Calculated properties

GaAl4N5 in I4/m, (110) surface, 9.1 Å film; PET-OMat-S (machine-learned potential); surface formation energy 1.82 J m⁻²
FeCoSb4 in P2/m, no. 10, (110) facet, 8.4 Å slab; HSE06 hybrid DFT (remark: doubtful: it includes the strain energy of another functional's geometry); surface formation energy 0.61 J m⁻²
Sc2NiGa in P4/mmm, no. 123, (110) facet, 9.1 Å slab; HSE06 hybrid DFT (remark: doubtful: it includes the strain energy of another functional's geometry); surface formation energy 1.35 J m⁻²
V3B2 in P4/mbm, no. 127, (101) facet, 9.2 Å slab; r2SCAN meta-GGA; surface formation energy 4.05 J m⁻²